Q: What does DFT-PBE give for a neutral Na vacancy in NaBi [P4/mmm] (32-atom cell)?
A: The density of states within about 0.4 eV of the Fermi level is 0.427 states/eV per atom.

Q: What does DFT (LDA) give for a (010)-oriented orthorhombic AuCuIn8 surface [C222, orthorhombic] (6.0 Å thick film) (remark: doubtful)?
A: The density of states within about 0.2 eV of the Fermi level is 0.442 states/eV per atom.

Task: estimate the PET-OMat-S (machine-learned potential) result for a (10-10)-oriented NiAs-type PtSn surface [P63/mmc, hexagonal] (7.1 Å thick film).
Answer: surface energy 0.8 J/m²

Task: estimate the DFT (LDA) result for a (100)-oriented tetragonal Cd3STe2 surface [I-4m2, tetragonal] (6.8 Å thick film).
Answer: electron affinity 4.4 eV

Task: estimate the PET-OMat-S (machine-learned potential) result for the (010) surface of TaNbP2 [Pc] (9.4 Å film).
Answer: surface energy 2.2 J/m²

Q: What does r²SCAN+D4 give for trigonal CSi3 [P3m1, trigonal]?
A: The density of states within about 0.4 eV of the Fermi level is 0.171 states/eV per atom.

Q: What does rVV10 give for W2Ta2S3Te5 [P3m1]?
A: The formation energy is -0.4 eV per atom.

Task: estimate the SevenNet-0 (machine-learned potential) result for the (110) facet of Nb (niobium metal) (14.0 Å thick film).
Answer: surface energy 2.4 J/m²
In experiments on Nb (Im-3m), the mean surface energy is 2.1 J/m² (high temperature, near melting point).